Simulation summary

Formula	Theory	Remark	Result
cubic AlAs(110)/trigonal Si3N4(10-10) junction	r2SCAN+rVV10 with HSE06 band edges	-	band offset VBM(AlAs) − VBM(Si3N4) 2.61 eV; band offset CBM(AlAs) − CBM(Si3N4) -1.55 eV
tetragonal Ca4Bi2O(001)/cubic Ca3SnO(100) junction	r2SCAN+rVV10 with HSE06 band edges	-	band offset VBM(Ca4Bi2O) − VBM(Ca3SnO) -1.66 eV; band offset CBM(Ca4Bi2O) − CBM(Ca3SnO) -0.979 eV
cubic AlP(110)/rhombohedral Sb2Te3(0001) junction	r2SCAN+rVV10 with HSE06 band edges	-	band offset VBM(AlP) − VBM(Sb2Te3) -0.674 eV; band offset CBM(AlP) − CBM(Sb2Te3) 1.38 eV
tetragonal BaTiO3(100)/cubic InP(100) junction, coincidence cell 2	r2SCAN+rVV10 with HSE06 band edges	-	band offset VBM(BaTiO3) − VBM(InP) -2.00 eV; band offset CBM(BaTiO3) − CBM(InP) -0.0984 eV
cubic PbSe(100)/cubic CaO(100) junction	r2SCAN+rVV10 with HSE06 band edges	-	band offset VBM(PbSe) − VBM(CaO) 1.52 eV; band offset CBM(PbSe) − CBM(CaO) -3.48 eV
P63cm GdInO3(10-10) on P21/c As2Se3(010)	r2SCAN+rVV10 with HSE06 band edges	4f levels left out	band offset VBM(GdInO3) − VBM(As2Se3) -0.714 eV; band offset CBM(GdInO3) − CBM(As2Se3) 0.862 eV
cubic CdTe(110)/trigonal ZrSe2(0001) junction	r2SCAN+rVV10 with HSE06 band edges	-	band offset VBM(CdTe) − VBM(ZrSe2) 0.374 eV; band offset CBM(CdTe) − CBM(ZrSe2) 0.819 eV
rhombohedral Sb2Te2Se(0001)/cubic BaF2(111) junction	r2SCAN+rVV10 with HSE06 band edges	-	band offset VBM(Sb2Te2Se) − VBM(BaF2) 4.12 eV; band offset CBM(Sb2Te2Se) − CBM(BaF2) -4.51 eV
orthorhombic Ag3PS4(010)/tetragonal TeO2(110) junction	r2SCAN+rVV10 with HSE06 band edges	-	band offset VBM(Ag3PS4) − VBM(TeO2) 0.672 eV; band offset CBM(Ag3PS4) − CBM(TeO2) -1.16 eV
cubic Mg3NF3(100)/cubic BaSnO3(100) junction	r2SCAN+rVV10 with HSE06 band edges	-	band offset VBM(Mg3NF3) − VBM(BaSnO3) 0.289 eV; band offset CBM(Mg3NF3) − CBM(BaSnO3) 3.19 eV
HfO2(010) (Pbca)/monoclinic BiVO4(010) junction	r2SCAN+rVV10 with HSE06 band edges	-	band offset VBM(HfO2) − VBM(BiVO4) -1.09 eV; band offset CBM(HfO2) − CBM(BiVO4) 1.78 eV
P63mc InN(10-10) on Pm-3m SrTiO3(100)	r2SCAN+rVV10 with HSE06 band edges	-	band offset VBM(InN) − VBM(SrTiO3) 0.694 eV; band offset CBM(InN) − CBM(SrTiO3) -1.96 eV
orthorhombic FeP2(010)/tetragonal CuGaS2(103) junction	r2SCAN+rVV10 with HSE06 band edges	-	band offset VBM(FeP2) − VBM(CuGaS2) -0.450 eV; band offset CBM(FeP2) − CBM(CuGaS2) -1.02 eV
tetragonal ZnSnAs2(100)/cubic Ar(100) junction	r2SCAN+rVV10 with HSE06 band edges	-	band offset VBM(ZnSnAs2) − VBM(Ar) 6.25 eV; band offset CBM(ZnSnAs2) − CBM(Ar) -3.52 eV
rhombohedral RbSmO2(0001)/hexagonal MoTe2(0001) junction	r2SCAN+rVV10 with HSE06 band edges	4f levels left out	band offset VBM(RbSmO2) − VBM(MoTe2) 0.297 eV; band offset CBM(RbSmO2) − CBM(MoTe2) 3.97 eV
rhombohedral RbPrSe2(10-11)/cubic InP(110) junction, coincidence cell 3	r2SCAN+rVV10 with HSE06 band edges	4f levels left out	band offset VBM(RbPrSe2) − VBM(InP) -0.634 eV; band offset CBM(RbPrSe2) − CBM(InP) 0.498 eV
orthorhombic SrBi2Ta2O9(100)/monoclinic Al2O3(100) junction	r2SCAN+rVV10 with HSE06 band edges	-	band offset VBM(SrBi2Ta2O9) − VBM(Al2O3) -0.255 eV; band offset CBM(SrBi2Ta2O9) − CBM(Al2O3) -3.16 eV
tetragonal CdAs2(100)/cubic InP(111)B junction	r2SCAN+rVV10 with HSE06 band edges	-	band offset VBM(CdAs2) − VBM(InP) 0.117 eV; band offset CBM(CdAs2) − CBM(InP) -0.356 eV
F-43m TiNiSn(110) on P63/mmc SrIn2P2(10-10)	r2SCAN+rVV10 with HSE06 band edges	-	band offset VBM(TiNiSn) − VBM(SrIn2P2) -0.446 eV; band offset CBM(TiNiSn) − CBM(SrIn2P2) -0.853 eV
hexagonal BN(0001)/cubic ScPtSb(110) junction	r2SCAN+rVV10 with HSE06 band edges	-	band offset VBM(BN) − VBM(ScPtSb) -3.42 eV; band offset CBM(BN) − CBM(ScPtSb) 1.32 eV
cubic AlSb(110)/orthorhombic Ag2O3(010) junction	r2SCAN+rVV10 with HSE06 band edges	-	band offset VBM(AlSb) − VBM(Ag2O3) 1.24 eV; band offset CBM(AlSb) − CBM(Ag2O3) 1.09 eV
orthorhombic Sr2Nb2O7(010)/tetragonal CuGaSe2(101) junction, coincidence cell 2	r2SCAN+rVV10 with HSE06 band edges	-	band offset VBM(Sr2Nb2O7) − VBM(CuGaSe2) -2.51 eV; band offset CBM(Sr2Nb2O7) − CBM(CuGaSe2) 0.183 eV
cubic SrO(100)/monoclinic Bi2Se3O10(100) junction	r2SCAN+rVV10 with HSE06 band edges	-	band offset VBM(SrO) − VBM(Bi2Se3O10) 1.87 eV; band offset CBM(SrO) − CBM(Bi2Se3O10) 1.95 eV
cubic KCl(110)/orthorhombic Ag2SiO3(011) junction	r2SCAN+rVV10 with HSE06 band edges	-	band offset VBM(KCl) − VBM(Ag2SiO3) -1.83 eV; band offset CBM(KCl) − CBM(Ag2SiO3) 2.75 eV